DFT-PBEsol gives the (110) surface of BaCaAu2 (space group P4/mmm) (5.3 Å film) an electronic density of states near the Fermi level (within about 0.2 eV) of 0.683 states/eV per atom.